| Crystal | Case | Method | Lowest Hf–F bond order (Wiberg) | max. WBI(Hf–F) | WBI_min(Hf–OH2) | Hf–H₂O Wiberg bond order (highest value) |
|---|---|---|---|---|---|---|
| HfF2(H2O)6²⁺ (aq) | dodecahedral geometry, singlet state | ωB97M-V/SMD//B3LYP-D4 with no outer waters | 0.70 | 0.71 | 0.31 | 0.37 |